Computed values

Pb4Zr3TiO12 (PZT 75/25) [I4mm, #107], Vac_{O} defect; the study of a defect (r2SCAN, against HSE06's band edges); formation energy of V_O at midgap in the O-poor limit: 0.20 eV
triclinic bismuth orthoniobate, Vac_{O} defect; the study of a defect (r2SCAN, against HSE06's band edges); formation energy of V_O at midgap in the O-poor limit: 0.30 eV